DFT results

* the reaction Rh(MeCp)(chd)* → Rh(MeCp)* + chd* on Rh(211) precovered with 7.9 O per nm², 1.78 nm² cell, chd: 1,3-cyclohexadiene: rev-vdW-DF2 (remark: this method missed its lab check on clean surfaces' barriers; the barrier may be too high, as the path starts above the reactants' lowest state; the surface itself rearranges; the layer rearranges into a higher form than its reference, and a lower one may exist; it binds differently on the clean surface; the clean surface's value is doubtful) transition-state energy relative to that on the clean surface, both referenced to the gas phase 2.79 eV
* bond-breaking step (CH3)2NNH2* → N(CH3)2* + NH2* on Mo(110) with a pre-adsorbed (Cp) layer of 2.3 nm⁻², 1.75 nm² cell: optB88-vdW//rev-vdW-DF2 (remark: the same calculation in rev-vdW-DF2 missed its lab check on clean surfaces' barriers; the clean surface's cell may differ in width) transition-state energy relative to that on the clean surface, both referenced to the gas phase 0.48 eV